First-principles data

With r2SCAN, we obtain for rhombohedral Sr2Ag16In (R3m) a number of electrons in occupied 4d states per Ag atom of 9.9, a barycentre of the filled part of the Ag 4d band referenced to the Fermi energy of -4.86 eV, a number of electrons in occupied 5s states per In atom of 1.6, a barycentre of the filled part of the In 5s band referenced to the Fermi energy of -5.40 eV, a number of electrons in occupied 5p states per In atom of 2.5 and a barycentre of the filled part of the In 5p band referenced to the Fermi energy of -3.13 eV.
Calculations on orthorhombic Rb2FeGeF6 (Immm) with r2SCAN+U yield a number of electrons in occupied 4p states per Ge atom of 0.8, a normalized first moment of the occupied Ge 4p projected density of states about the VBM of -6.18 eV, a number of electrons in occupied 2p states per F atom of 5.7 and a normalized first moment of the occupied F 2p projected density of states about the VBM of -4.92 eV.
Calculations on trigonal CsHgI (P-3m1) with r2SCAN+rVV10 yield a number of electrons in occupied 5p states per Cs atom of 6.0, a normalized first moment of the occupied Cs 5p projected density of states about the VBM of -7.78 eV, a number of electrons in occupied 5d states per Hg atom of 10, a normalized first moment of the occupied Hg 5d projected density of states about the VBM of -5.20 eV, a number of electrons in occupied 5p states per I atom of 5.8 and a normalized first moment of the occupied I 5p projected density of states about the VBM of -1.17 eV.
With r2SCAN, we obtain for monoclinic Y2AuZn (Pm) a number of electrons in occupied 4d states per Y atom of 2.3, a barycentre of the filled part of the Y 4d band referenced to the Fermi energy of -1.92 eV, a number of electrons in occupied 5d states per Au atom of 9.5, a barycentre of the filled part of the Au 5d band referenced to the Fermi energy of -5.16 eV, a number of electrons in occupied 3d states per Zn atom of 9.9 and a barycentre of the filled part of the Zn 3d band referenced to the Fermi energy of -7.33 eV.